Compound  Case  Theory  Shortest Sr-O distance (centre to ligand) [Å]  Longest Sr-O distance (centre to ligand) [Å]  Intrinsic atomic orbital charge on the central Sr [e]  Bader charge on the central Sr [e]
gaseous Sr(mmp)2  mmp: 1-methoxy-2-methyl-2-propoxo  PBE0-D3(BJ)  2.252  2.553  1.85  1.65